First-principles data

* melt-quenched amorphous InGaZnO4 (quench rate 3 K/ps), hydroxyl's O at an O vacancy holding two H (charge +2): LAK on r²SCAN geometries (remark: such values missed their lab check; a learned potential made the glass; some sites include a lasting rearrangement of the glass) size of the quadrupole coupling C_Q of ¹⁷O (mean over 8 sites) 5.41 MHz, size of the quadrupole coupling C_Q of ¹⁷O (lowest of 8 sites) 3.14 MHz, size of the quadrupole coupling C_Q of ¹⁷O (highest of 8 sites) 7.09 MHz, scatter (1σ) of the size of the quadrupole coupling C_Q of ¹⁷O (over 8 sites) 1.21 MHz
* In2O3 with an amorphous structure, O atom (of those within 4 Å) whose 1s level changes most at an O vacancy holding one H (charge -1; with two electrons trapped on metals): LAK on r²SCAN geometries (remark: such values missed their lab check; a learned potential made the glass; most sites may ionize in a larger cell; some sites aren't minima in HSE06; some sites include a lasting rearrangement of the glass; most sites are probably less stable than at charge +1) size of the quadrupole coupling C_Q of ¹⁷O (mean over 9 sites) 3.13 MHz, size of the quadrupole coupling C_Q of ¹⁷O (lowest of 9 sites) 1.44 MHz, size of the quadrupole coupling C_Q of ¹⁷O (highest of 9 sites) 4.54 MHz, scatter (1σ) of the size of the quadrupole coupling C_Q of ¹⁷O (over 9 sites) 1.12 MHz, size of the quadrupole coupling C_Q of ¹⁷O (mean over the 5 sites where it's bonded to 3 In) 3.51 MHz, size of the quadrupole coupling C_Q of ¹⁷O (mean over the 4 sites where it's bonded to 4 In) 2.66 MHz
* a-GaZnO (Ga:Zn = 5:1), O atom (of those within 4 Å) whose 1s level changes most at an O vacancy (charge +2): LAK on r²SCAN geometries (remark: such values missed their lab check; a learned potential made the glass; some sites include a lasting rearrangement of the glass) size of the quadrupole coupling C_Q of ¹⁷O (mean over the 5 sites where it's bonded to 3 Ga and 1 Zn) 2.96 MHz
* a-GaZnO (Ga:Zn = 1:1), O atom (of those within 4 Å) whose 1s level changes most at an O vacancy (charge +2): r2SCAN meta-GGA (remark: such values missed their lab check; a learned potential made the glass; most sites include a lasting rearrangement of the glass) size of the quadrupole coupling C_Q of ¹⁷O (mean over the 5 sites where it's bonded to 3 Ga) 5.75 MHz, size of the quadrupole coupling C_Q of ¹⁷O (mean over the 5 sites where it's bonded to 3 Ga and 1 Zn) 2.86 MHz, size of the quadrupole coupling C_Q of ¹⁷O (mean over the 7 sites where it's bonded to 1 Ga and 2 Zn) 4.75 MHz